B3LYP-D4/C-PCM gives the second intermediate in the aqueous cleavage of the Si-N bond of Si(OH)3-NHSiH3 (a cluster model of silicon nitride) by NH2OH (by its O) (3 further explicit waters, etchant at 1 mol/L, associative path; at this point: adduct) a Si(central)–N(leaving) bond length of 2.053 Å.

B3LYP-D4/C-PCM predicts that the second transition state in the aqueous cleavage of the Si-N bond of Si(NH2)3-N(SiH3)2 (a cluster model of silicon nitride) by H2PO4⁻ (3 further explicit waters, etchant at 1 mol/L, associative path; at this point: H transfer) has a Si(central)–N(leaving) bond length of 1.974 Å and an absolute value of the imaginary frequency of 1062 cm⁻¹.

ωB97X-D3(BJ) predicts that the gas-phase reaction Si(CH3)3(NHSi(CH3)3) + cyclo[NHSiH2NHSiH2] → Si(CH3)3(NHSiH2NHSiH2NHSi(CH3)3) (second reactant: a molecular model of a silazane ring of two Si; surface modeled: silicon nitride) (remark: a structure keeps a stray imaginary mode) has a length of the reacting Si–N bond in the second reactant of 1.73 Å, a MBO(Si–N) for the reacting bond in the second reactant of 1.05 and a partial atomic charge (Hirshfeld) on the reacting silicon of the second reactant of 0.42 e.

B3LYP-D4/C-PCM gives the second intermediate in the aqueous cleavage of the Si-N bond of SiF3-N(SiH3)2 (a cluster model of silicon nitride) by water (helped by ethylenediamine) (3 further explicit waters, etchant at 1 mol/L, associative path; at this point: adduct) a Si(central)–N(leaving) bond length of 1.745 Å, a d(Si–O) of the new bond of 1.654 Å and an angle between the newly bound group and the leaving group at the reaction center of 124 degrees.

B3LYP-D4/C-PCM gives the first intermediate in the aqueous cleavage of the Si-N bond of SiF3-N(SiH3)2 (a cluster model of silicon nitride) by water (3 further explicit waters, in pure water, associative path; at this point: adduct) a Si(central)–N(leaving) bond length of 1.740 Å, a d(Si–O) of the new bond of 1.692 Å and an angle between the newly bound group and the leaving group at the reaction center of 122 degrees.

B3LYP-D4/C-PCM gives the first transition state for cleavage of the Si–N bond in the SiCN cluster model Si(NH₂)₃-NHSi(CH₃)₃ by HF₂⁻ in aqueous solution (3 further explicit waters, etchant at 1 mol/L, associative path; at this point: Si-F forms) a Si(central)–N(leaving) bond length of 1.708 Å, an absolute value of the imaginary frequency of 146 cm⁻¹, a Si···F distance for the bond being formed of 2.280 Å and a ∠(forming bond, bond to LG) of 82 degrees.

B3LYP-D4/C-PCM predicts that the second intermediate in the aqueous cleavage of the Si-N bond of Si(NHSiH3)2(NH2)-NH2 (a cluster model of silicon nitride) by water (helped by H2PO4⁻) (3 further explicit waters, etchant at 1 mol/L, associative path; at this point: adduct) has a Si(central)–N(leaving) bond length of 1.963 Å, a d(Si–O) of the new bond of 1.662 Å and an angle between the newly bound group and the leaving group at the reaction center of 89 degrees.

B3LYP-D4/C-PCM gives the second intermediate in the aqueous cleavage of the Si-N bond of Si(NH2)2(OH)-NHSiH3 (a cluster model of silicon nitride) by HF (3 further explicit waters, etchant at 1 mol/L, associative path; at this point: adduct) a Si(central)–N(leaving) bond length of 1.738 Å.

B3LYP-D4/C-PCM gives the third transition state in the aqueous cleavage of the Si-N bond of Si(OH)3-NHSiH3 (a cluster model of silicon nitride) by F⁻ with NH4⁺ (3 further explicit waters, etchant at 1 mol/L, its parts already together, associative path; at this point: Si-N breaks and H transfer) a Si(central)–N(leaving) bond length of 2.777 Å and an absolute value of the imaginary frequency of 86 cm⁻¹.

B3LYP-D4/C-PCM predicts that the second transition state in the aqueous cleavage of the Si-N bond of Si(NH2)2(OH)-NH2 (a cluster model of silicon nitride) by OH⁻ (3 further explicit waters, etchant at 1 mol/L, associative path; at this point: H transfer) has a Si(central)–N(leaving) bond length of 1.844 Å and an absolute value of the imaginary frequency of 965 cm⁻¹.

B3LYP-D4/C-PCM predicts that the fourth intermediate in the aqueous cleavage of the Si-N bond of SiH(NH2)2-NHSiH3 (a cluster model of hydrogen-rich nitride or polysilazane) by acid hydrolysis with H3O⁺ (3 further explicit waters, etchant at 1 mol/L, associative path; at this point: adduct) has a Si(central)–N(leaving) bond length of 1.799 Å.

B3LYP-D4/C-PCM predicts that the intermediate in the aqueous cleavage of the Si-N bond of Si(OH)3-NHSi(CH3)3 (a cluster model of SiCN) by acid hydrolysis with H3O⁺ (3 further explicit waters, etchant at 1 mol/L, associative path; at this point: adduct) has a Si(central)–N(leaving) bond length of 1.910 Å.